Compound	Symmetry	Case	Theory	Bulk modulus [GPa]
CsBi2CdO6	P2	no spin	r2SCAN+rVV10	43
GdHSe	#187	-	DFT (r2SCAN)	85
vanadium oxyhydroxide (VO(OH))	#14	-	r2SCAN+rVV10	164
Gd$_2$Au$_2$In	#127	-	DFT (r2SCAN)	85